amorphous In-Zn oxide (In:Zn = 1:5), Zn atom (bonded to 4 O; 3.93 Å from the defect) at an O vacancy (charge +2; the missing O was bonded to 2 In and 2 Zn; nearest metals Zn at 2.0 Å, In at 2.4 Å, Zn at 2.6 Å, In at 2.9 Å and Zn at 3.3 Å) by DFT (r2SCAN) (remark: not checked against measurements; a learned potential made the glass; without the cell's charged background, about 0.2 eV higher per unit of positive charge; with the core hole its sign may differ) -> initial-state Zn 1s core-level binding energy shift relative to the Zn average in the defect-free film -0.09 eV, initial-state Zn 1s core-level binding energy shift relative to the same atom in the defect-free structure 0.02 eV
a-InZnO (In:Zn = 1:2), Zn atom (bonded to 4 O; 3.48 Å from the defect) at an O vacancy holding one H (charge -1; as H on metal; the missing O was bonded to 4 Zn; nearest metals Zn at 1.6 Å, Zn at 1.6 Å, Zn at 1.8 Å, Zn at 2.1 Å and Zn at 3.3 Å) by DFT (r2SCAN) (remark: not checked against measurements; a learned potential made the glass; it may ionize in a larger cell; metals trap two of the electrons, and in HSE06 such forms are almost never as stable as charge +1; without the cell's charged background, about 0.2 eV higher per unit of positive charge; with the core hole its sign may differ) -> initial-state Zn 1s core-level binding energy shift relative to the Zn average in the defect-free film 0.29 eV, initial-state Zn 1s core-level binding energy shift relative to the same atom in the defect-free structure -0.09 eV
amorphous In-Zn oxide (In:Zn = 1:3), Zn atom (bonded to 3 O and 1 H; to 4 O without the defect; 1.80 Å from the defect) at an O vacancy holding two H (charge +2; as one H on metal and a hydroxyl; the missing O was bonded to 4 Zn; nearest metals Zn at 1.9 Å, Zn at 1.9 Å, Zn at 2.1 Å, Zn at 3.2 Å and Zn at 3.4 Å) by DFT (r2SCAN) (remark: not checked against measurements; a learned potential made the glass; without the cell's charged background, about 0.2 eV higher per unit of positive charge; with the core hole its sign may differ) -> initial-state Zn 1s core-level binding energy shift relative to the Zn average in the defect-free film 0.90 eV, initial-state Zn 1s core-level binding energy shift relative to the same atom in the defect-free structure 1.08 eV
amorphous indium gallium zinc oxide with an atomic ratio of In:Ga:Zn = 1:3:6, Zn atom (bonded to 3 O and 1 H; to 4 O without the defect; 1.69 Å from the defect) at an O vacancy holding one H (charge +1; as H on metal; the missing O was bonded to 4 Zn; nearest metals Zn at 1.8 Å, Zn at 2.1 Å, Zn at 2.7 Å, Zn at 2.8 Å and Ga at 3.5 Å) by DFT (r2SCAN) (remark: not checked against measurements; a learned potential made the glass; without the cell's charged background, about 0.2 eV higher per unit of positive charge; with the core hole its sign may differ) -> initial-state Zn 1s core-level binding energy shift relative to the Zn average in the defect-free film 0.36 eV, initial-state Zn 1s core-level binding energy shift relative to the same atom in the defect-free structure 0.64 eV
amorphous indium gallium zinc oxide with an atomic ratio of In:Ga:Zn = 2:3:1, Zn atom (neighbours O at 1.93, 1.98 and 2.04 Å; H at 1.70 Å; nearest metal In at 2.88 Å; 1.7 Å from the defect) at an O vacancy holding one H (charge -1; as H on metal; the missing O was bonded to 2 In, 1 Ga and 1 Zn; nearest metals In at 1.7 Å, Zn at 2.2 Å, Ga at 2.3 Å, In at 3.1 Å and Ga at 3.4 Å) by DFT (r2SCAN) (remark: not checked against measurements; a learned potential made the glass; it may ionize in a larger cell; metals trap two of the electrons, and in HSE06 such forms are almost never as stable as charge +1; without the cell's charged background, about 0.2 eV higher per unit of positive charge; with the core hole its sign may differ) -> initial-state Zn 1s core-level binding energy shift relative to the Zn average in the defect-free film 0.06 eV, initial-state Zn 1s core-level binding energy shift relative to the same atom in the defect-free structure 0.51 eV
amorphous In-Ga-Zn oxide (In:Ga:Zn = 2:1:3), Zn atom (bonded to 4 O; 2.52 Å from the defect) at an O vacancy holding one H (charge +1; as H on metal; the missing O was bonded to 2 In and 2 Zn; nearest metals Zn at 2.0 Å, In at 2.1 Å, In at 2.4 Å, Zn at 2.5 Å and Zn at 3.5 Å) by DFT (r2SCAN) (remark: not checked against measurements; a learned potential made the glass; without the cell's charged background, about 0.2 eV higher per unit of positive charge; with the core hole its sign may differ) -> initial-state Zn 1s core-level binding energy shift relative to the Zn average in the defect-free film 0.30 eV, initial-state Zn 1s core-level binding energy shift relative to the same atom in the defect-free structure 0.43 eV
amorphous In-Ga-Zn oxide (In:Ga:Zn = 3:2:1), Zn atom (bonded to 4 O; 1.88 Å from the defect) at an O vacancy with one H 6.8 Å away (charge +1; as H on metal; the missing O was bonded to 2 In, 1 Ga and 1 Zn; the metals nearest to the vacant site are Zn at 1.9 Å, In at 1.9 Å, Ga at 2.3 Å, In at 2.5 Å and In at 3.4 Å) by DFT (r2SCAN) (remark: not checked against measurements; a learned potential made the glass; includes a lasting rearrangement of the glass; without the cell's charged background, about 0.2 eV higher per unit of positive charge; with the core hole its sign may differ) -> initial-state Zn 1s core-level binding energy shift relative to the Zn average in the defect-free film 0.28 eV, initial-state Zn 1s core-level binding energy shift relative to the same atom in the defect-free structure 0.29 eV
amorphous indium gallium zinc oxide with an atomic ratio of In:Ga:Zn = 3:1:2, Zn atom (bonded to 4 O; 3.74 Å from the defect) at an O vacancy with one H 2.1 Å away (charge -1; as H on metal; the missing O was bonded to 3 In; the metals nearest to the vacant site are In at 1.8 Å, In at 2.1 Å, In at 2.5 Å, In at 3.7 Å and In at 3.7 Å) by DFT (r2SCAN) (remark: not checked against measurements; a learned potential made the glass; the structure isn't a minimum in HSE06; it may ionize in a larger cell; metals trap two of the electrons, and in HSE06 such forms are almost never as stable as charge +1; without the cell's charged background, about 0.2 eV higher per unit of positive charge; with the core hole its sign may differ) -> initial-state Zn 1s core-level binding energy shift relative to the Zn average in the defect-free film 0.05 eV, initial-state Zn 1s core-level binding energy shift relative to the same atom in the defect-free structure -0.16 eV
amorphous Ga-Zn oxide (Ga:Zn = 1:1), Zn atom (bonded to 4 O; 2.90 Å from the defect) at interstitial H (charge +1; as a hydroxyl; nearest metals Ga at 2.4 Å, Ga at 2.4 Å, Zn at 2.5 Å, Zn at 2.6 Å and Zn at 2.9 Å) by DFT (r2SCAN) (remark: not checked against measurements; a learned potential made the glass; without the cell's charged background, about 0.2 eV higher per unit of positive charge; with the core hole its sign may differ) -> initial-state Zn 1s core-level binding energy shift relative to the Zn average in the defect-free film 0.27 eV, initial-state Zn 1s core-level binding energy shift relative to the same atom in the defect-free structure 0.10 eV
amorphous indium gallium zinc oxide with an atomic ratio of In:Ga:Zn = 1:4:1, Zn atom (bonded to 4 O; 2.56 Å from the defect) at an O vacancy holding two H (charge +2; as one H on metal and a hydroxyl; the missing O was bonded to 2 Ga and 1 Zn; nearest metals Ga at 1.8 Å, Ga at 1.9 Å, Zn at 2.6 Å, Ga at 2.9 Å and Ga at 3.7 Å) by DFT (r2SCAN) (remark: not checked against measurements; a learned potential made the glass; without the cell's charged background, about 0.2 eV higher per unit of positive charge; with the core hole its sign may differ) -> initial-state Zn 1s core-level binding energy shift relative to the Zn average in the defect-free film 0.57 eV, initial-state Zn 1s core-level binding energy shift relative to the same atom in the defect-free structure 0.55 eV
a-GaZnO (Ga:Zn = 5:1), Zn atom (bonded to 4 O; 3.53 Å from the defect) at an O vacancy holding two H (charge 0; as two H on metals; the missing O was bonded to 3 Ga; nearest metals Ga at 1.7 Å, Ga at 1.9 Å, Ga at 2.3 Å, Ga at 3.3 Å and Ga at 3.4 Å) by DFT (r2SCAN) (remark: not checked against measurements; a learned potential made the glass; with the core hole its sign may differ) -> initial-state Zn 1s core-level binding energy shift relative to the Zn average in the defect-free film 0.37 eV, initial-state Zn 1s core-level binding energy shift relative to the same atom in the defect-free structure 0.03 eV
a-InZnO (In:Zn = 2:1), Zn atom (bonded to 4 O; 3.70 Å from the defect) at an O vacancy holding one H (charge -1; as H on metal; the missing O was bonded to 4 In; nearest metals In at 1.7 Å, In at 2.4 Å, In at 2.5 Å, In at 2.5 Å and Zn at 2.8 Å) by DFT (r2SCAN) (remark: not checked against measurements; a learned potential made the glass; it may ionize in a larger cell; metals trap two of the electrons, and in HSE06 such forms are almost never as stable as charge +1; includes a lasting rearrangement of the glass; without the cell's charged background, about 0.2 eV higher per unit of positive charge; with the core hole its sign may differ) -> initial-state Zn 1s core-level binding energy shift relative to the Zn average in the defect-free film -0.43 eV, initial-state Zn 1s core-level binding energy shift relative to the same atom in the defect-free structure 0.04 eV